- ordered ScZrSi1.5Ge0.5As2 (Fmm2, orthorhombic): GGA-PBEsol (remark: doubtful: the cell and its end members may not have kept one structure) energy of mixing from ScZrGe2As2 and ScZrSi2As2 in the P4mm structure 2.857 meV/atom